Simulation summary

crystal, symmetry, case, method, remark, result
MgSb2Te4, R-3m, -, r²SCAN+rVV10, -, "lattice thermal conductivity along the most conductive direction at 300 K (BTE, r2SCAN) 2.02 W/m-K"
ScNiAs(100) slab, F-43m, without spin polarization, r2SCAN, may be polar, surface energy σ 1.6 J m⁻²
SrMn2O3, P-3m1, -, "r²SCAN+U, quasi-harmonic to first order", -, "α_V/3 (300 K, r2SCAN+U) 14.8 ppm/K; average linear CTE (300–1000 K, r2SCAN+U) 16.0 ppm/K; mode-averaged Gruneisen parameter ⟨γ⟩ at T = 300 K calculated with r²SCAN+U 2.01; r2SCAN+U thermal pressure coefficient at 300 K 5.67 MPa/K"
TiTe3, P21/m, -, r²SCAN+rVV10, -, density ρ 6.53 g/cm³; E_hull (compound itself excluded from the hull) 42 meV atom⁻¹; E_coh per atom 3.66 eV/atom; DOS at E_F 0.34 per eV per atom
Sb2TeS2, R-3m, -, r²SCAN+rVV10, -, total magnetic moment per atom 0.0 μB/atom
zinc-blende MgSe, -, temperature: 300, r2SCAN, -, "lattice thermal conductivity along the most conductive direction at 300 K (BTE, r2SCAN) 26.83 W/m-K; Tr(κ_L)/3 of the isotopically pure material at 300 K (BTE, r2SCAN functional) 29.77 W/m-K; four-phonon scattering rate of heat-carrying phonons normalized to their total rate at 300 K (Boltzmann equation, r2SCAN functional) 15.9 %; mean free path above which phonons carry half of the heat at 300 K (Boltzmann transport, r²SCAN) 89.1 nm; phononic thermal conductivity κ_ph parallel to the crystallographic a axis at 300 K from the BTE at the r2SCAN level 26.83 W/m-K; r2SCAN lattice thermal conductivity κ_L in the b direction at 300 K from the phonon Boltzmann equation 26.83 W/m-K"
Bi2MoO6, Pca21, -, a switching path (energies and Berry phases in r²SCAN+U), -, intrinsic ferroelectric switching field E_sw 12.0 MV/cm
BeGe2O5, Pnnm, -, r2SCAN, -, average volume per atom 10 Å^3/atom